First-principles data

Formula, System, Theory, Remark, Bader atomic charge q(Ir) in the electronic ground state [e], Bader charge of Ir with the core hole (hole charge included) [e]
adsorbate-free Ir (111) facet, "surface Ir atom (bonded to 9 Ir, and to Ti of the adsorbate; 0.1 Å above the adsorbate-free surface's top heavy atom; one of 3 alike) beside the adsorbed product of the step TiCl3* → TiCl2* + Cl* (earlier: TiCl4 dissociates at its bond to Cl), 0.98 nm⁻² coverage", r²SCAN on r²SCAN+rVV10 geometries, the product may have lower forms, -0.35, -0.47